According to r2SCAN and r2SCAN+rVV10, C12H20 [P-1] has a static dielectric constant of 2.8.

According to DFT (r2SCAN), 1:2 ordered perovskite Ta₂MgBa₃O₉ has a static dielectric constant of 28.0. In experiments on it, the static permittivity is 25 (ceramic, at 10 GHz).

At the DFT (r2SCAN) level, CaZn7O8 [P3m1] shows a static dielectric constant of 9.0.

At the r2SCAN and r2SCAN+rVV10 level, BiSr₃N [P6₃/mmc] shows a static dielectric constant of 22.8.

According to DFT (r2SCAN), CsClO₃ [R3m] has a static dielectric constant of 5.3.

According to DFT (r2SCAN), Ca2Hf3S8 [C2/m] has a static dielectric constant of 18.5.

According to DFT (r2SCAN), ScRbHBP₂O₉ [P-1] has a static dielectric constant of 6.7.

At the r2SCAN+U and HSE06 level, CaV3O5 [P21/m] shows a static dielectric constant of 43.5.

At the r2SCAN+U and HSE06 level, MnCuSbO₆ [P4₂nm] shows a static dielectric constant of 16.3.

At the DFT (r2SCAN) level, RhAsTe [P2₁3] shows a static dielectric constant of 26.8.

According to DFT (r2SCAN), Ba₂PdP₂O₈ [C2/m] has a static dielectric constant of 6.8.

At the r2SCAN and r2SCAN+rVV10 level, SrCaZnSb2 [Cmc21] shows a static dielectric constant of 17.8.